Computed values

Within DFT-r2SCAN, Ag5Ti2 (I4/mmm) (uniaxially strained by -0.75% along [100]) is found to have a density of states within about 0.2 eV of the Fermi level of 0.430 states/eV per atom, an energy relative to the unstrained cell of 0.307 meV/atom and a uniaxial stress, positive in tension of -0.665 GPa.
Within MS0, anti-CdI2-type CW2 is found to have a density of states within about 0.2 eV of the Fermi level of 0.448 states/eV per atom and a mean Fermi velocity of 7.161 10⁵ m/s.